Simulation summary

rhombohedral TiPS$_3$ (space group #148), in the unit cell of TiPSe$_3$
functional: PBE+D3(BJ)
net spin moment: 0.1 μB/atom

tetragonal Mg$_4$Ir$_{10}$CoNiB$_4$ (space group #83), biaxial ε$_∥$ = -3.6%, (001) plane
functional: DFT-LDA
net spin moment: 0.1 μB/atom

tetragonal Rb$_3$CrH$_6$ (space group #139)
functional: LDA+U
net spin moment: 0.3 μB/atom

GdScO3 (space group Pnma), -0.8% uniaxial strain along [010]
functional: r2SCAN meta-GGA
net spin moment: 1.4 μB/atom

rhombohedral Sr$_3$VMnO$_8$ (space group #160), biaxial ε$_∥$ = +3%, (0001) plane
functional: TPSS
net spin moment: 0.2 μB/atom

Fe5CoNi4 (space group P2/m), +0.5% biaxial strain in the (001) plane
functional: DFT (PBEsol)
net spin moment: 1.6 μB/atom

rhombohedral ReLi$_2$Cl$_6$ (space group #148)
functional: rSCAN
remark: not the ground state
net spin moment: 0.3 μB/atom

orthorhombic SrNiO$_2$ (space group #63), spin-polarized, FM
functional: r2SCAN meta-GGA
net spin moment: 0.0 μB/atom

rhombohedral ordered MnSe$_{0.5}$Te$_{0.5}$ (space group #160), alternating spin-up and spin-down (10-10) planes
functional: DFT (PBE)
net spin moment: 0.0 μB/atom

cubic V$_3$O$_4$ (space group #227), in the unit cell of Fe$_3$O$_4$
functional: DFT (PBE)
net spin moment: 0.3 μB/atom

Heusler MnNi2Ge (space group Fm-3m), +1.5% uniaxial strain along [001]
functional: DFT (PBE)
net spin moment: 1.0 μB/atom

cubic EuPdCdZn (space group #216)
functional: DFT (PBEsol)
net spin moment: 1.7 μB/atom

monoclinic FeHfNb$_2$O$_8$ (space group #3)
functional: r2SCAN meta-GGA
net spin moment: 0.3 μB/atom

monoclinic LiCoF$_4$ (space group #14), uniaxial [100] strain of -1%
functional: PBE0
remark: not the ground state
net spin moment: 0.7 μB/atom

rhombohedral IrCo (space group #166)
functional: DFT (PBE)
net spin moment: 0.8 μB/atom

Sr2NiIn4Ga6 (space group I4/mmm)
functional: DFT (PBE)
net spin moment: 0.0 μB/atom

tetragonal LiFeAs (space group #129), spin-polarized, FM
functional: DFT (PBEsol)
net spin moment: 0.1 μB/atom

ferrite (Fe), biaxial ε$_∥$ = +1%, (001) plane
functional: revTPSS
net spin moment: 2.2 μB/atom
experimental value: unstrained Fe (Im-3m): saturation moment per atom 2.22 μB (bulk)

B2 MnPt (space group #221)
functional: DFT-LDA
remark: not the ground state
net spin moment: 2.1 μB/atom

monoclinic CdNiCl$_4$ (space group #12), uniaxial [010] strain of +1.2%
functional: LDA+U
net spin moment: 0.3 μB/atom

tetragonal W$_2$CrO$_9$ (space group #123), in the unit cell of W$_2$MoO$_9$
functional: MS2
net spin moment: 0.0 μB/atom

tetragonal Ba$_2$CoS$_2$Br$_2$ (space group #139), spin-polarized, FM
functional: r2SCAN meta-GGA
remark: doubtful
net spin moment: 0.3 μB/atom

monoclinic CoFe$_3$B$_4$ (space group #6), biaxial ε$_∥$ = -2.4%, (010) plane
functional: DFT (PBE)
net spin moment: 0.4 μB/atom

Mn3Al (space group I4/mmm), +2% biaxial strain in the (001) plane, other dimensions held
functional: DFT (PBE)
net spin moment: 0.4 μB/atom

hexagonal Zr$_2$Fe$_3$Ge (space group #194)
functional: WC
net spin moment: 0.7 μB/atom

trigonal Fe$_2$Ni (space group #164)
functional: DFT (PBEsol)
net spin moment: 1.9 μB/atom

orthorhombic ScAg$_2$CoF$_7$ (space group #74)
functional: PBE+U
net spin moment: 0.0 μB/atom

Ti3TaO8 (space group P2/m)
functional: DFT (PBE)
net spin moment: 0.1 μB/atom

Mn6SiSnC2 (space group P4/mmm)
functional: DFT (PBEsol)
net spin moment: 0.6 μB/atom

rhombohedral RuCo$_3$ (space group #166), biaxial ε$_∥$ = -3%, (0001) plane
functional: DFT (PBE)
net spin moment: 1.0 μB/atom

monoclinic Na$_2$CrFeF$_6$ (space group #12), biaxially strained by -3% in the (001) plane, cell otherwise fixed
functional: DFT (PBE)
net spin moment: 0.8 μB/atom

orthorhombic TlCdVF$_7$ (space group #63)
functional: r2SCAN meta-GGA
net spin moment: 0.1 μB/atom